Computed values

harmonic transition-state theory on optB88-vdW//rev-vdW-DF2 gives the reaction H2* + O* → OH* + H* on Mo(110) precovered with 8.0 O per nm² (1.12 nm² cell) (remark: the same calculation in rev-vdW-DF2 missed its lab check on clean surfaces' barriers; the layer rearranges into a higher form than its reference, and a lower one may exist) a log10(kf/s⁻¹) at 200 °C, per site at unit coverages of 0.8, a log10(kf/s⁻¹) at 300 °C, per site at unit coverages of 2.4, a log10(kf/s⁻¹) at 400 °C, per site at unit coverages of 3.6 and a log10 of the backward rate constant in site⁻¹ s⁻¹ at 300 °C and unit coverages of 4.4.

harmonic transition-state theory on rev-vdW-DF2 gives surface decomposition of AlFI2* to AlFI* + I* on the Al termination of Al3Ti(110) (remark: this method missed its lab check on barriers) a log10 of the rate constant of the forward reaction in s⁻¹ at 200 °C of 10.5, a log10 of the rate constant of the forward reaction in s⁻¹ at 300 °C of 10.8, a log10 of the rate constant of the forward reaction in s⁻¹ at 400 °C of 11.1, a log10 of the backward rate constant in site⁻¹ s⁻¹ at 300 °C and unit coverages of 12.1 and a log10 of the reactive uptake coefficient per gas-surface collision at T = 300 °C of 0.0.

harmonic transition-state theory on RPBE//rev-vdW-DF2 gives N2H4* → 2 NH2* on Cl-precovered Rh(111) (6.0 Cl/nm²) (lateral cell area: 1.01 nm²) (remark: the barrier may be too low, as DFT didn't follow the whole path) a log10 of the rate constant of the forward reaction in s⁻¹ at 200 °C of 7.8, a log10 of the rate constant of the forward reaction in s⁻¹ at 300 °C of 9.0, a log10 of the rate constant of the forward reaction in s⁻¹ at 400 °C of 9.9 and a log10 of the backward rate constant in site⁻¹ s⁻¹ at 300 °C and unit coverages of 2.9.

harmonic transition-state theory on rev-vdW-DF2 gives the reaction Ru(CH3C(CH2)CC(CH2)CH3)* → Ru* + CH3C(CH2)CC(CH2)CH3* on Ru(10-11) (remark: this method missed its lab check on barriers; only an estimate, as no saddle converged) a log10 of the rate constant of the forward reaction in s⁻¹ at 200 °C of 6.6, a log10 of the rate constant of the forward reaction in s⁻¹ at 300 °C of 7.8, a log10 of the rate constant of the forward reaction in s⁻¹ at 400 °C of 8.7 and a log10 of the backward rate constant in site⁻¹ s⁻¹ at 300 °C and unit coverages of 4.8.

harmonic transition-state theory on rev-vdW-DF2 gives the surface dissociation step AlClF2* + * → AlClF* + F* on Al/Co-terminated CoAl(110) (remark: this method missed its lab check on barriers) a log10 of the rate constant of the forward reaction in s⁻¹ at 200 °C of 4.8, a log10 of the rate constant of the forward reaction in s⁻¹ at 300 °C of 6.2, a log10 of the rate constant of the forward reaction in s⁻¹ at 400 °C of 7.2, a log10 of the backward rate constant in site⁻¹ s⁻¹ at 300 °C and unit coverages of 10.8 and a log10 of the reactive uptake coefficient per gas-surface collision at T = 300 °C of 0.0.

harmonic transition-state theory on optB88-vdW//rev-vdW-DF2 gives the surface reaction CHC_ads → CH_ads + C_ads at the Ni/Si-terminated (111) surface of NiSi (remark: the same calculation in rev-vdW-DF2 missed its lab check on barriers; the saddle has no imaginary mode on a rigid slab; the surface itself rearranges; the barrier may be too low, as DFT didn't follow the whole path) a log10 of the rate constant of the forward reaction in s⁻¹ at 200 °C of -3.2, a log10 of the rate constant of the forward reaction in s⁻¹ at 300 °C of -0.4 and a log10 of the rate constant of the forward reaction in s⁻¹ at 400 °C of 1.7.

harmonic transition-state theory on rev-vdW-DF2 predicts that the reaction SiN(C(CH3)(NCH(CH3)2))(CH(CH3)2)* → iPr-amd* + Si* on Cu(111) (iPr-amd: N,N'-diisopropylacetamidinate) (remark: this method missed its lab check on barriers) has a log10 of the rate constant of the forward reaction in s⁻¹ at 200 °C of 4.0, a log10 of the rate constant of the forward reaction in s⁻¹ at 300 °C of 5.5, a log10 of the rate constant of the forward reaction in s⁻¹ at 400 °C of 6.5 and a log10 of the backward rate constant in site⁻¹ s⁻¹ at 300 °C and unit coverages of 10.9.

harmonic transition-state theory on rev-vdW-DF2 gives the elementary step WO2Br2* + * → WO2Br* + Br* on W(110) (remark: this method missed its lab check on barriers; a bond is so stretched that an adsorbate may be little more than its pieces) a log10 of the rate constant of the forward reaction in s⁻¹ at 200 °C of 8.9, a log10 of the rate constant of the forward reaction in s⁻¹ at 300 °C of 9.6 and a log10 of the rate constant of the forward reaction in s⁻¹ at 400 °C of 10.0.